DFT results

Calculations on a sheet of WMoS2Te2 (space group Pm) (3 layers) with optB86b-vdW (remark: doubtful: the gap is so narrow that the bands may be crossed or inverted) yield a calculated band gap of 0.04 eV. Calculations on Sc4AlSeS2 (space group P2/m) with HSE06 yield a calculated band gap of 0.00 eV. With HSE06, we obtain for the (0 0 1) facet of tantalum copper germanide (TaCuGe) (space group Pnma) (film thickness 7.4 Å) a calculated band gap of 0.00 eV. Calculations on the (101̄0) facet of hafnium vanadium boride (HfV₂B₆) (space group P6/mmm) (film thickness 18.2 Å) with PBEsol yield a calculated band gap of 0.00 eV. Calculations on tungsten vanadium selenide (W₂VSe₆) (space group Cm) with PBEsol+DMFT yield a calculated band gap of 0.00 eV. With mTASK, we obtain for magnesium cadmium mercury telluride (Mg₂CdHg₂Te₅) (space group C222) a calculated band gap of 1.64 eV. Calculations on yttrium gallium germanide (YGaGe) (space group P3m1) with HSE06 yield a calculated band gap of 0.00 eV. With PBEsol+DMFT, we obtain for a (10-10) film of Ca3MnGa3Ge2 (about 12 Å thick (on the ordered crystal's own axes)) a calculated band gap of 0.00 eV.